Calculated properties

Within r2SCAN meta-GGA, LiCaIrH6 (F-43m) is found to have a volume of 9.5 Å³/atom.
SrCaNBr (R-3m) was studied in WC, where its calculated smallest direct gap equals 2.105 eV.
Within CAM-B3LYP, CsNbO3 (cesium niobate) (P4mm) is found to have a calculated smallest direct gap of 6.906 eV.
Within r2SCAN+D3(BJ), GeP (germanium phosphide) (R-3m) is found to have a DOS within ~0.2 eV of EF of 0.035 states/eV per atom.
FrRb2TaO4 (I-42m) was studied in GGA-PBEsol, where its me* equals 0.44 mₑ.
Ga2AlN2As (P3m1) (4 GPa) was studied in GGA-PBEsol (remark: without LO-TO splitting), where its highest-frequency Γ mode without LO–TO splitting equals 698 cm^-1.
Ni7Ag (Fm-3m) was studied in OFR2, where its magnetization M equals 0.50 μB/atom.
TiTa2NbC2 (Pm) was studied in HSE06 hybrid DFT, where its formation energy from the elements equals -0.75 eV/atom.
Within GGA-PBEsol, Au2InSn (R3m) is found to have a DOS within ~0.2 eV of EF of 0.389 states/eV per atom, a c11 of 80.11 GPa, a c12 of 80.63 GPa, a c13 of 81.02 GPa, a c33 of 89.71 GPa and a c44 of 23.00 GPa.
Within GGA-PBEsol, ordered In0.2Al0.8P (I-4) (remark: without LO-TO splitting) is found to have a highest-frequency Γ mode without LO–TO splitting of 435 cm^-1.
Within GGA-PBEsol, ordered Zn0.25Cd0.75Te0.75S0.25 (Cm) (remark: doubtful) is found to have a static k value of 11.9.
Within HSE12+SOC, Cu3Au-type VIr3 is found to have a lowest optical phonon frequency at Γ (imaginary shown as negative) of 120.7 cm^-1.
Within r2SCAN+SOC, CuPtCd4 (P4/mmm) is found to have a volume of 20.8 Å³/atom.
ScTi3 (Cmcm) was studied in mBEEF (remark: doubtful: it includes the strain energy of another functional's geometry), where its formation energy from the elements equals 0.06 eV/atom.
Within r2SCAN+SOC, Sc3AsS2Se4 (Cm) is found to have a me* of 0.77 mₑ.
Within PET-OMat-S (machine-learned potential), InBAl3Sb5 (Imm2) is found to have a bulk modulus B of 51 GPa.
ordered YSc0.5In0.5N2 (I4/mmm) (9 GPa) was studied in PBEsol on HSE06 bands + SOC, where its spherically averaged electron mobility μn (300 K) equals 318.9 cm² V⁻¹ s⁻¹, its μe in the basal plane at room temperature equals 414.5 cm² V⁻¹ s⁻¹, its μn (∥ c, T = 300 K) equals 127.9 cm² V⁻¹ s⁻¹, its μh (300 K, directional average) equals 110.5 cm² V⁻¹ s⁻¹, its μh,ab (300 K) equals 157.5 cm² V⁻¹ s⁻¹ and its μh,c (300 K) equals 16.60 cm² V⁻¹ s⁻¹.
Within DD-r2SCANH, LiSnN (P63mc) (on the lattice of LiGeN) is found to have a calculated bandgap of 0.96 eV.
Within HSE06+D3(BJ), ordered Zr0.5Ti0.5Te2 (P2/m) is found to have a lowest optical phonon frequency at Γ (imaginary shown as negative) of 67.58 cm^-1.
Within r2SCAN+rVV10, ordered Ru2Ge0.5Si0.5 (P4/mmm) is found to have a formation energy from the elements of 0.07 eV/atom.
Sc6Ga2O (Fm-3m) (on the lattice of Sc6Al2O) was studied in GGA-PBEsol, where its bulk resistivity at room temperature equals 60.3 micro-ohm cm.
Within GFN1-xTB (tight binding), TiRh7 (Fm-3m) (+3% biaxial strain in the (001) plane, other dimensions held) (remark: without LO-TO splitting) is found to have a highest-frequency Γ mode without LO–TO splitting of 193 cm^-1.
ordered Ba0.2Sr0.2Ca0.6Te (Cm) was studied in GGA-PBEsol (remark: without LO-TO splitting), where its highest-frequency Γ mode without LO–TO splitting equals 187 cm^-1.
Within SevenNet-l3i5 (machine-learned potential), NbMoSi4 (C2/m) (1.5 GPa) is found to have a lowest optical phonon frequency at Γ (imaginary shown as negative) of 162.7 cm^-1.